Task: estimate the r2SCAN meta-GGA result for a Zn atom (bonded to 3 O; to 4 O without the defect; 2.61 Å from the defect) at an O vacancy holding one H (charge +1; as H on metal; the missing O was bonded to 3 In and 1 Zn; nearest metals In at 2.0 Å, In at 2.3 Å, Zn at 2.6 Å, In at 2.7 Å and In at 3.6 Å) in a-In-Zn-O (cation ratio In:Zn = 1:3) (remark: not checked against measurements; a learned potential made the glass; without the cell's charged background, about 0.2 eV higher per unit of positive charge; with the core hole its sign may differ).
Answer: Zn 1s XPS binding energy shift (initial-state approximation) referenced to the mean of all Zn sites in the defect-free film 0.73 eV and Zn 1s BE shift (initial state only, same atom, defective minus pristine) 0.53 eV

Task: estimate the LAK on r²SCAN geometries result for an O atom (bonded to 3 In and 1 Ga at 1.85 to 2.51 Å) in a-In-Ga-O (cation ratio In:Ga = 1:1) (defect-free, melt-quenched sample 6) (remark: such values missed their lab check; a learned potential made the glass).
Answer: ¹⁷O quadrupole coupling constant (C_Q) -3.66 MHz

Q: What does r²SCAN+rVV10 give for the reaction O-AlMeCl* + O3 → O-AlCl(CH2-OOOH)* (oxidant's insertion; following O-H* + AlMe2Cl → O-AlMeCl* + CH4; the grafted Al is bonded to one O and two OH of the surface) on hydroxylated α-Al2O3(0001), with 15.3 bridging OH per nm² (1.37 nm² cell)?
A: The transition-state interatomic distance of the C–O bond made in the reaction is 3.14 Å, the transition-state interatomic distance of the H–O bond made in the reaction is 1.19 Å, the d(C–H) at the TS (bond cleaved) is 1.38 Å and the lower limit of the transition-state imaginary frequency is 885 cm-1.

Task: estimate the HSE06 ΔSCF result for an Al atom (bonded to 5 O at 1.79 to 1.94 Å; 2.3 Å from the defect's centre; 5.5 Å into the amorphous Al2O3 from the other interface) at an O vacancy (charge 0; 4.2 Å into the amorphous Al2O3 from the interface) in a stack of bilayer of a-Al2O3 on top of a-In3GaZn2O8 (remark: atoms' shifts narrowly missed their lab check; one small model of the interface; the frozen core made Al's shifts 12% off in test molecules).
Answer: Al 2p BE shift (reference: mean peak position inside the amorphous Al2O3, defect absent) -0.04 eV

Task: estimate the B3LYP-D4/C-PCM result for the oxidation of the Si-Si bond in the silicon cluster model Si(OH)3-SiH2SiH3 by H2O2 in aqueous solution (extra explicit H2O: 3, etchant: 1 mol/L, reaction type: multistep oxidation) (remark: this method missed its lab check).
Answer: increase in Gibbs energy at 25 °C across the pair of points setting the barrier in ωB97M-V 85.9 kJ mol⁻¹

Task: estimate the LAK ΔSCF on r²SCAN geometries result for an In atom (neighbours O at 2.13, 2.17, 2.27 and 2.34 Å; H at 1.84 and 1.87 Å; nearest metal In at 2.96 Å; 1.81 Å from the defect) at an O vacancy holding two H (charge 0; as two H on metals; the missing O was bonded to 2 In and 1 Ga; nearest metals In at 1.8 Å, In at 2.1 Å, Ga at 2.9 Å, In at 3.2 Å and In at 3.5 Å) in amorphous In-Ga-Zn-O (In:Ga:Zn = 10:1:1) (remark: not checked against measurements; a learned potential made the glass).
Answer: ΔEB(In 3d) with respect to the pristine-film In average 0.05 eV

Q: What does PBEsol on HSE06 geometries give for interstitial H (charge +1; 1.8 Å into the Si0.5Ge0.5 from the interface; nearest its centre are H at 0.0 Å, Si at 1.7 Å and Si at 1.7 Å) in a stack of SiO2 on Si0.5Ge0.5(001) pseudomorphic to Si (remark: atoms' shifts narrowly missed their lab check; one small model of the interface; the alloy is an ordered stand-in; includes a wider rearrangement of the stack)?
A: The initial-state Si 2p core-level shift (CLS) in binding energy due to the defect for a single atom at 3.8 Å from its centre (lower in value of 2 inequivalent sites there) is 0.39 eV, the initial-state Si 2p BE shift due to the defect for the atom with the higher of 2 distinct values 3.8 Å from its center is 0.52 eV, the defect-induced initial-state Ge 2p core-level shift for one atom 3.8 Å from the defect center is 0.33 eV and the defect-induced initial-state Si 2p core-level shift for one atom 3.9 Å from the defect center is 0.44 eV.

Q: What does PBEsol + defect scattering theory give for off-center substitutional Cl at the Re site in ReAl6 in Cmcm (remark: not checked against measurements; only the initial slope, as a whole at.% may add far less; may depend on the cell's size)?
A: The Δρ0,avg/c in the dilute limit is 162 μΩ cm per at.%.

Q: What does HSE06 hybrid DFT give for a sulfur-for-oxygen substitution paired with a tin-for-silicon substitution in quartz (SiO2) in P3_221 (charge +1, spin 1/2, about C1 symmetry, nucleus: Sn with 3 O at 1.88 to 1.91 Å and 1 S at 2.45 Å, part of the defect, 2.45 Å from the atom with the most spin)?
A: The net unpaired spin inside the atomic Voronoi polyhedron is -0.005 electrons, the integrated s spin density inside the atomic PAW sphere is -0.004 electrons, the p-orbital spin population in the atom's PAW sphere is -0.008 electrons and the f-electron spin density integrated over the atomic PAW sphere is 0.002 electrons.

Q: What does HSE06 on r²SCAN+rVV10 geometries give for La-substituted polar orthorhombic ZrO2 with La on 12.5% of cation sites and 3.12% of the O sites vacant to compensate it (lattice-matched to the polar phase's (001) plane under 0% biaxial strain, own minimum-energy orientation, cation disorder from a single Zr28La4O62 SQS) (remark: not checked against measurements; the polar phase is strongly distorted; the best-oriented polar phase is strongly distorted)?
A: The film energy relative to the polar orthorhombic phase (Pca2_1) film is 0.0 meV per formula unit.

Q: What does r²SCAN+rVV10 give for a gain peak (mostly the antisymmetric deformation of CH3 bonded to N; the higher in wavenumber of 2 such) in the infrared difference spectrum (after less before, reacting groups only, field normal to the surface, 20 cm-1 line width) of the step Si-H* + Hf(NMe2)4 → Si-Hf(NMe2)3* + HNMe2 on 4H-SiC(0001), with one H on each top Si atom (1.0 nm² cell) (remark: not checked against measurements; the product may have lower forms)?
A: The infrared intensity per cell of a single line as high as the gain peak is 1.3 km/mol.

Task: estimate the LDA on r²SCAN+rVV10 geometries result for a ferroelectric o-phase (Pca21) ZrO2 (111) layer between two grounded Ru (0001) contacts (6 cation planes thick, hcp Ru strained to fit the film, abrupt single-domain model, polarization counted from cubic fluorite, with 1 O added for each outermost cation at its top interface, at the bottom electrode) (remark: the same calculation in r2SCAN+rVV10 missed its lab check; includes any change in the interface's bonding).
Answer: electron barrier change ΔΦn upon polarization switching (away from the electrode minus toward it) -0.27 eV

Q: What does transition-state theory on RPBE//r²SCAN+rVV10 give for the etch step (*C)2(*CF)CF + HF(g) → (*C)(*CF)CF2 + *CH (HF breaking the C-C back bond) on C(100)-(2×1):F diamond with one F per dimer C (simulation cell of 1.01 nm²) (remark: r2SCAN+rVV10 missed its lab check on barriers)?
A: The base-10 logarithm of the reaction rate in s⁻¹ per unoccupied site, starting from the gaseous reactant at 1 Torr and 25 °C is -124.9, the base-10 logarithm of the reaction rate in s⁻¹ per unoccupied site, starting from the gaseous reactant at 1 Torr and 250 °C is -70.2 and the base-10 logarithm of the reaction rate in s⁻¹ per unoccupied site, starting from the gaseous reactant at 1 Torr and 600 °C is -41.1.

Task: estimate the r2SCAN meta-GGA result for Cu on Zr's site in monoclinic ZrO2 in P21/c (net spin 0 μB at charge -1 and 1 μB at charge -2) (remark: the spin is unsure; the host also self-traps holes; such energies were too low in their lab check).
Answer: vertical emission energy for radiative capture of a hole by the defect in charge state -2 0.35 eV and vertical optical transition energy for hole ionization at q = -1 2.19 eV

Q: What does r²SCAN with half a core hole give for an O atom (neighbours Ga at 1.86 Å (which has 4 O), Ga at 1.87 Å (4 O), Ga at 1.90 Å (4 O)) in Ga2O3 in the amorphous phase (undefected host, quenched structure no. 7, broadening width 1 eV, energies corrected to reproduce the experimental peak in ZnO) (remark: such values missed their lab check; a learned potential made the glass)?
A: The O K-edge onset energy (σ = 0.25 Mb) is 533.35 eV, the centroid energy of the O K-edge absorption spectrum between 528 and 548 eV is 539.38 eV, the O K-edge XANES peak energy (peak 1 of 2) is 535.2 eV and the O K-edge XAS peak position (peak 2 of 2) is 538.4 eV.

Q: What does rev-vdW-DF2//r²SCAN+rVV10 give for the reaction Ti* + 4 F* + 4 HNMe2(g) → Ti vacancy + Ti(NMe2)4(g) + 4 HF(g) at a top Ti atom (originally bonded to 4 O and 2 F) on fluorinated anatase TiO2(101), with 10.3 F per nm² (surface area of 1.16 nm² per cell) (remark: r2SCAN+rVV10 missed its lab check on which materials etch)?
A: The overall energy of reaction per atom etched is 6.80 eV.